Compound, Method, Remark, Electronic reaction energy [eV], Reaction free energy with each gas at 1 bar (200 °C) [eV], Reaction free energy with each gas at 1 bar (300 °C) [eV], Reaction free energy with each gas at 1 bar (400 °C) [eV]
overall ALD reaction MoCl4(g) + 4 HI(g) → Mo(s) + 2 I2(g) + 4 HCl(g), r²SCAN+rVV10//rev-vdW-DF2, "this method missed its lab check, putting depositions too far uphill", 1.02, 0.70, 0.61, 0.52